Simulation summary

BaRh₂Sn₂ (P4/nmm, no. 129) by r2SCAN -> states at the Fermi level per eV per atom of its element (Ba 5d) 0.55, states at the Fermi level per eV per atom of its element (Rh 4d) 0.65, states at the Fermi level per eV per atom of its element (Sn 5s) 0.050, states at the Fermi level per eV per atom of its element (Sn 5p) 0.58
HgIrBr6 (C2/m) by r²SCAN+rVV10 -> magnetic moment 0.00 μB per atom
RbAg₂SbS₄ (I4̄2m, no. 121) by r²SCAN+rVV10 -> energy above hull 12 meV/atom, cohesive energy 3.26 eV/atom, density 4.52 g/cm³, formation energy with spin-orbit coupling -0.476 eV/atom
La₂Co₂Ge₂C (C2/m, no. 12) by r2SCAN (remark: metallic, and in good metals electrons carry most of the heat) -> bulk over shear modulus 1.85, longitudinal sound speed 4.66 km/s, transverse sound speed 2.61 km/s, mean sound speed 2.90 km/s, Debye temperature 327 K, minimum lattice thermal conductivity 0.79 W/(m K)
Hf2TiZn6 (P6/mmm) by r2SCAN -> magnetic moment 0.00 μB per atom
Ba2MgMo4O10(SeO3)4 (P1) by r²SCAN+U shifted to the HSE06 gap -> refractive index at long wavelengths 2.04, electronic permittivity 4.16, refractive index at 589 nm 2.13, birefringence at long wavelengths 0.062, birefringence at 589 nm 0.046, onset of direct absorption at 1 per μm 2.33 eV
Rb₇SmFe₆O₂(PO₄)₈ (P1̄, no. 2) by r²SCAN+U -> elastic constant (C44) 36.8 GPa, elastic constant (C55) 24.2 GPa, elastic constant (C66) 27.1 GPa, elastic constant (C14) 6.2 GPa, elastic constant (C15) -0.7 GPa, elastic constant (C16) 15.2 GPa
Ti₂IrSe₆ (C2/m, no. 12), 193Ir nuclear gamma resonance (NGR) spectrum by r²SCAN+rVV10 -> isomer shift against Ir metal (Ir) -0.89 mm/s